ZrRhSn (space group P-62c), (11-22) surface, ending in Rh over Sn by r2SCAN meta-GGA -> E_vac − EF 4.5 eV
Pt2K3O4(1 1 1) surface (space group Cmcm), top layer K, then O by r2SCAN meta-GGA -> E_vac − EF 3.5 eV
cubic Laves phase PuNi2 (space group Fd-3m), (100) surface, ending in 2 Ni over Pu by r2SCAN meta-GGA -> E_vac − EF 3.9 eV
Hf3ScSi4(0 0 1) surface (space group Pm), top layer half a plane of Sc, then Hf by r2SCAN meta-GGA -> E_vac − EF 3.6 eV
Y3SbTe2(0 1 1) surface (space group Immm), top layer Y, then Sb by r2SCAN+rVV10 -> E_vac − EF 3.0 eV
Sr6Mg23 (space group Fm-3m), (111) surface, ending in Mg over 3 Mg by r2SCAN meta-GGA -> E_vac − EF 3.4 eV
AlY3N(1 1 1) surface (space group Pm-3m), top layer Y3Al, then N by r2SCAN meta-GGA -> E_vac − EF 3.6 eV
Ba5Au2In (space group I4/mcm), (001) surface, ending in half a plane of In over 2 Ba by r2SCAN meta-GGA -> E_vac − EF 3.0 eV
AlB2-type chromium diboride(0001) surface (space group P6/mmm), top layer half a plane of Cr, then 2 B by r2SCAN meta-GGA -> E_vac − EF 3.8 eV [experiment: CrB2 (P6/mmm): work function = 3.36 eV]
Sn3Gd8O8(1 0 0) surface (space group C2/m), top layer O, then Gd by r2SCAN meta-GGA -> E_vac − EF 3.2 eV
BaGe7P12 (space group R-3), (10-11) surface, ending in half a plane of Ba over Ge by r2SCAN meta-GGA -> E_vac − EF 4.5 eV
Ir2Gd(1 1 0) surface (space group Fd-3m), top layer GdIr, then Ir by r2SCAN meta-GGA -> E_vac − EF 3.5 eV